Computed values

Crystal; Space group; System; Functional; Remark; Result
trigonal InGa₄AlP₆; P3m1; -; GFN1-xTB (tight binding); -; min. optical phonon freq. at Γ (imag. as negative) 40.81 1/cm
tetragonal RbLiMgF₄; P4/mmm; under 8 GPa pressure; WC; -; me* 0.57 mₑ
monoclinic Cd₃HgZn₂Te₆; Cm; -; Stillinger-Weber (force field); -; average volume per atom 32 A^3/atom
tetragonal TiWO₅; I4mm; -; DFT (PBE); doubtful; me* 0.39 mₑ
tetragonal Ba₂TiSnO₆; P4/mmm; (001) in-plane biaxial strain of -0.5%; DFT (PBEsol); -; average volume per atom 13 A^3/atom
rhombohedral ordered Ga₀.₅Al₀.₅As₀.₅Sb₀.₅; R3m; -; PET-OMat-S (machine-learned potential); without LO-TO splitting; highest phonon wavenumber at q = 0 (without LO–TO splitting) 353 1/cm
KPbAs; P63/mmc; -; WC; -; near-Fermi-level density of states (DOS, window half-width ≈ 0.2 eV) 0.559 states/eV per atom
trigonal ordered ZrSe₀.₅Te₁.₅; P3̄m1; -; PBE+D3(BJ); -; average volume per atom 28 A^3/atom
monoclinic LiBiZrTiO₆; Cm; -; r2SCAN meta-GGA; -; directionally averaged hole effective mass (harmonic mean) 1.839 mₑ
monoclinic Ba₂Ni₅Ge₄; C2/m; (010) in-plane biaxial strain of -1.6%; rev-vdW-DF2; -; near-Fermi-level density of states (DOS, window half-width ≈ 0.4 eV) 0.588 states/eV per atom
TaNbCN; Pmm2; -; DFT (PBEsol); -; "near-Fermi-level density of states (DOS, window half-width ≈ 0.2 eV) 0.522 states/eV per atom; ⟨vF⟩ 3.836 10⁵ m/s"
orthorhombic ordered W₀.₂₅Mo₀.₇₅S₂; Pmm2; (010) in-plane biaxial strain of -1.2%; HSE06@PBE; -; calculated energy gap 1.3 eV
Fe2CoNi; P4/mmm; +2% biaxial strain in the (001) plane; EAM (force field); -; "E(ε) − E(0) 2.459 meV per atom; average of the two in-plane principal stresses (tension taken as positive) 1.808 GPa"
Sc2GaBN4; Imm2; -; DFT (PBEsol); -; average volume per atom 10 A^3/atom
orthorhombic RuSe₂; Pnnm; with the lattice vectors of FeSe₂; PET-MAD-S 1.6 (machine-learned potential); without LO-TO splitting; highest phonon wavenumber at q = 0 (without LO–TO splitting) 338 1/cm
ScFeCl₆; -; 2D sheet, biaxial strain ε∥ = +1%; DFT (PBEsol); -; magnetic moment per atom 0.6 μB/atom
tetragonal TiGeO₄; P4̄2₁m; -; r2SCAN meta-GGA; -; me* 1.49 mₑ
trigonal ordered Ge₀.₇₅Si₀.₂₅; P3m1; (0001) in-plane biaxial strain of -1.5%; r2SCAN meta-GGA; without LO-TO splitting; highest phonon wavenumber at q = 0 (without LO–TO splitting) 415 1/cm
beta-Ag₂Te; P2₁/c; (010) in-plane biaxial strain of +1.6%; DFT (PBE); -; "E(ε) − E(0) 3.244 meV per atom; average of the two in-plane principal stresses (tension taken as positive) 1.369 GPa"
tetragonal ordered Sn₀.₅Si₀.₅O₂; I4̄; with the lattice vectors of GeSiO₄; DFT (PBEsol); doubtful; directionally averaged hole effective mass (harmonic mean) 3.175 mₑ
trigonal LaYO₃; P3m1; -; DFT-LDA; -; average volume per atom 14 A^3/atom
monoclinic Ti₃NiSi₄; Pm; -4.5% biaxial strain in (100), no Poisson relaxation; DFT (PBEsol); -; "mean nearest-neighbour (NN) spacing 2.375 Å; shortest Si nearest-neighbour distance 2.219 Å; longest Si–X distance (X = first-shell neighbor) 2.913 Å"
monoclinic FeCoB₂; P2₁/m; under uniaxial strain of +4.5% in the [001] direction; DFT (PBE); -; "near-Fermi-level density of states (DOS, window half-width ≈ 0.2 eV) 0.644 states/eV per atom; DOS spin polarization near EF -65.04 %; largest atomic spin magnetic moment 1.145 Bohr magnetons"
monoclinic TiSnS₂Se₂; P2/m; -; PBE+D3(BJ); -; calculated energy gap 0.0 eV